First-principles data

According to LDA, the neutral Al vacancy (V_Al) in AlGa2N2P in Imm2, orthorhombic (supercell size: 30 atoms, reference: pure elements) (remark: doubtful: it includes the strain energy of another functional's geometry) has a formation energy of 3.89 eV. According to r2SCAN-L, a neutral Se vacancy (next to 3 Hg and 1 Mg) in MgHgSe2 in Pmn21 (32-atom cell, from the pure elements) (remark: doubtful: it includes the strain energy of another functional's geometry) has a formation energy of 1.67 eV. According to HSE, In3Rh2Ir in Cmmm, orthorhombic has a density of states within about 0.4 eV of the Fermi level of 0.260 states/eV per atom. According to HSE, neutral interstitial H (H_i) in TaTi4C4 in I4/m, tetragonal (supercell size: 36 atoms, reference: pure elements) (remark: doubtful: it includes the strain energy of another functional's geometry) has a formation energy of -0.56 eV. According to r2SCAN+SOC, a Ga atom occupying a Pt lattice site (Ga_Pt) in AgPt2Zr in I4/mmm, tetragonal (1/16 substitution) has a density of states within about 0.4 eV of the Fermi level of 0.367 states/eV per atom. According to r2SCAN+SOC, a P atom occupying an As lattice site (P_As) (5-fold site) in Ni3Ca2As4 in P4mm, tetragonal (1/16 substitution) (remark: doubtful: it includes the strain energy of another functional's geometry) has a substitution energy of -0.45 eV. At the BEEF-vdW level, the (1 1 0) face of AlCo2Mn in Fm-3m, cubic (9.9 Å slab) shows a density of states within about 0.2 eV of the Fermi level of 0.793 states/eV per atom, a spin polarisation near the Fermi level of 35.81 % and a largest spin moment on one atom of 3.120 μB. At the r2SCAN+D4 level, the (1 0 0) face of K3OBr in P4/mbm, tetragonal (10.9 Å slab) shows an electron affinity of 0.64 eV. At the HSE level, the neutral Nb vacancy (V_Nb) (site 2 of 2) in WNb4TiC4 in P-1, triclinic (supercell size: 30 atoms, reference: pure elements) (remark: doubtful: it includes the strain energy of another functional's geometry) shows a formation energy of 4.62 eV. According to r²SCAN, a Mo atom occupying a Sc lattice site (Mo_Sc) (8-fold site) in Sc5Ge3 in P63/mcm, hexagonal (1/20 substitution) has a lattice constant a of 7.935 Å, a lattice constant c of 5.812 Å, a mean distance from the doped site to its 8 nearest neighbours of 2.783 Å and a change in volume per atom of -1.848 %. At the HSE level, a neutral Se vacancy (site 1 of 5) in Cd8S3Se5 in P3m1 (48-atom cell) shows a computed widest gap near the Fermi level of 1.712 eV and a computed gap between filled and empty levels of 1.712 eV. At the r²SCAN level, the (10-10) face of AlMo4Nb2Ti in R-3m, rhombohedral (6.5 Å slab) shows a density of states within about 0.2 eV of the Fermi level of 1.097 states/eV per atom. At the GGA-PBEsol level, the (11-20) face of PdSrTe in P-6m2, hexagonal (4.6 Å slab) shows a computed smallest direct gap of 1.234 eV. According to HSE, ScTiGe4 in Amm2 has a computed band gap of 0.00 eV. According to GGA-PBEsol, a Fe atom occupying a Cu lattice site (Fe_Cu) in CuSrGe in P-6m2, hexagonal (1/8 substitution) (remark: doubtful) has a density of states within about 0.4 eV of the Fermi level of 0.594 states/eV per atom. At the GGA-PBEsol level, the (11-20) face of CoSrSeO6 in P312, trigonal (9.7 Å slab) (remark: doubtful) shows an ionization potential of 6.04 eV. According to B1WC, a neutral Al self-interstitial (Al_i) in AlCaAsO in P63mc, hexagonal (32-atom host supercell) has a computed widest gap near the Fermi level of 1.671 eV and a computed gap between filled and empty levels of 0.000 eV. At the GGA-PBEsol level, the (0 1 0) face of Rb2Se5 in C2/m, monoclinic (17.0 Å slab) shows a computed smallest direct gap of 0.765 eV. At the r²SCAN level, Ga substituting for Zr in monoclinic ZrO2 in P21/c (1 in 8) (remark: doubtful) shows a net spin moment of the cell of 1 μB. At the r²SCAN level, the (11-20) face of PbTe in P63/mmc, hexagonal (9.0 Å slab) shows an ionization potential of 4.70 eV. As measured, PbTe (Fm-3m) has an ionisation energy of 5 eV (photoemission threshold). At the r²SCAN level, the (11-20) face of ordered Hf0.5Zr0.5N in P-6m2, hexagonal (9.4 Å slab) shows a density of states within about 0.2 eV of the Fermi level of 0.413 states/eV per atom. According to HISS, the (1 0 0) face of Hg4CdSSe4 in I-4m2, tetragonal (8.6 Å slab) has a computed band gap of 1.71 eV. According to rVV10, Pb substituting for In in InGa2AlP4 in P3m1 (1 in 4) (remark: doubtful: it includes the strain energy of another functional's geometry) has a substitution energy of 1.63 eV. At the GGA-PBEsol level, the (11-20) surface of Fe3Ga2 in R-3m (8.1 Å film) shows a work function of 4.75 eV. According to r²SCAN, the (11-20) face of Cu2Nb in P6/mmm, hexagonal (4.2 Å slab) has a surface energy of 2.18 J/m². At the rev-vdW-DF2 level, the (1 1 0) face of ordered MoGe0.5Si1.5 in P4mm, tetragonal (4.6 Å slab) (remark: doubtful: it includes the strain energy of another functional's geometry) shows a surface energy of 2.26 J/m². At the PET-OMAD-S (machine-learned potential) level, a P atom occupying a N lattice site (P_N) in TaSrNO2 in P4mm, tetragonal (1/6 substitution) shows a substitution energy of 2.26 eV. According to r2SCAN+D4, the (11-20) face of ZnRbP in P63/mmc, hexagonal (10.1 Å slab) has an ionization potential of 3.65 eV. According to MACE-MPA-0 (machine-learned potential), the (0 0 1) face of NiCoSi in Pnma, orthorhombic (3.5 Å slab) has a surface energy of 2.19 J/m². According to HSEsol, In2Ni4TiZr3Sb2 in C2, monoclinic (remark: doubtful) has a mean electron effective mass of 0.39 electron masses. At the r2SCAN+rVV10 level, a F atom occupying an O lattice site (F_O) in a sheet of NiO2 (1/24 substitution) (remark: doubtful: differences from other cells or methods may come from unequal k-meshes, smearings or other settings) shows a largest spin moment on one atom of 0.352 μB. At the MACE-MPA-0 (machine-learned potential) level, a Zn atom occupying an In lattice site (Zn_In) in In2La6C in Fm-3m, cubic (1/8 substitution) shows a substitution energy of 1.06 eV.